First-principles data

Formula; System; Functional; Remark; log10 of the first-order rate constant for molecular desorption in s⁻¹ at 150 °C
Cu(111) (clean surface); "bis(cyclopentadienyl)dimethylhafnium adsorbed on a full inhibitor layer of pyridine (bound by pyridine → C5H4N* + ½ H2; 4.7 per nm²), less one molecule per cell,, 1.48 nm² cell"; transition-state theory on rev-vdW-DF2//r2SCAN+rVV10; "not checked against measurements; with estimated vibrations"; 12.0
a-SiO₂ with a surface OH coverage of 4.1 per nm²; "dicobalt hexacarbonyl tert-butylacetylene adsorbed on a full inhibitor layer of (dimethylamino)trimethylsilane (bound by SiMe3(NMe2) + H* → SiC3H9* + C2H7N; 2.8 per nm²), 1.45 nm² cell"; transition-state theory on r2SCAN+rVV10; "not checked against measurements; one patch of a glass that a learned potential made; the slab has a lower form; with estimated vibrations"; 12.7